Crystal; Theory; Free energy of grain boundary segregation [eV]; Most negative segregation energy [eV]; Excess volume per solute atom [Å^3]
Al(I) alloy at 850 K; r2SCAN meta-GGA; -1.78; -2.25; 18.7
Ba in Cu at 650 K; r2SCAN meta-GGA; -2.26; -2.83; 25.4
As in Al at 600 K; r2SCAN meta-GGA; -0.499; -0.600; 3.06
Cu(Cl) alloy at 500 K; r2SCAN meta-GGA; -1.10; -1.34; 8.57